Calculated properties

Q: What does HSE give for magnesium aluminate spinel?
A: The energy of formation is -3.10 eV per atom.
As measured, it has a formation enthalpy of -549.5 kcal/mol, or -3.404 eV/atom (spinel, 298.15 K, activity-corrected Al-Mg melt equilibrium).

Q: What does r²SCAN+rVV10 give for LiTiTe2 (R3m)?
A: The volume is 23.3 Å³ per atom.